Computed values

With r2SCAN meta-GGA, we obtain for MgV5Ru6 in Immm a closest V–Ru contact distance of 2.56 Å and a closest Mg–Ru contact distance of 2.62 Å.
Calculations on Pb2CdPuO6 in C2/m with r²SCAN+U yield a closest Pu–O contact distance of 1.87 Å, a closest Cd–O contact distance of 2.26 Å and a closest Pb–O contact distance of 2.41 Å.
With r2SCAN meta-GGA, we obtain for SrAg2Al in R-3m a closest Ag–Al contact distance of 2.69 Å and a closest Sr–Ag contact distance of 3.22 Å.
Calculations on tetragonal Nb₄VRu in P4/mmm with r2SCAN meta-GGA yield a closest Nb–V contact distance of 2.74 Å and a closest Nb–Ru contact distance of 2.76 Å.
Calculations on Tl2CeS2Br2 in I4/mmm with r²SCAN+rVV10 yield a closest Ce–S contact distance of 2.65 Å, a closest Ce–Br contact distance of 2.84 Å and a closest Tl–Br contact distance of 3.34 Å.
With r2SCAN meta-GGA, we obtain for orthorhombic AgAlF₅ in Immm a closest Al–F contact distance of 1.80 Å and a closest Ag–F contact distance of 2.04 Å.
With r2SCAN meta-GGA, we obtain for BaCaAl2 in Cmcm a nearest-neighbour Al–Al distance of 2.59 Å, a closest Ca–Al contact distance of 3.24 Å and a closest Ba–Al contact distance of 3.63 Å.
Calculations on tetragonal ScZnGe₂ in I4/mmm with r2SCAN meta-GGA yield a closest Zn–Ge contact distance of 2.62 Å, a nearest-neighbour Ge–Ge distance of 2.76 Å and a closest Sc–Ge contact distance of 2.84 Å.
With r2SCAN meta-GGA, we obtain for rhombohedral Li₂Ba₂TeO₆ in R-3m a closest Li–O contact distance of 1.80 Å, a closest Te–O contact distance of 1.93 Å and a closest Ba–O contact distance of 2.89 Å.
Calculations on tetragonal Sc₂FeRh₉ in P4/mmm with r2SCAN meta-GGA yield a closest Fe–Rh contact distance of 2.65 Å, a nearest-neighbour Rh–Rh distance of 2.65 Å and a closest Sc–Rh contact distance of 2.72 Å.
Calculations on rhombohedral CaCdAsH in R-3m with r2SCAN meta-GGA yield a closest Cd–H contact distance of 1.90 Å, a closest Ca–H contact distance of 2.55 Å, a closest Cd–As contact distance of 2.65 Å and a closest Ca–As contact distance of 3.08 Å.
Calculations on Pd3Se in Immm with r2SCAN meta-GGA yield a closest Pd–Se contact distance of 2.54 Å.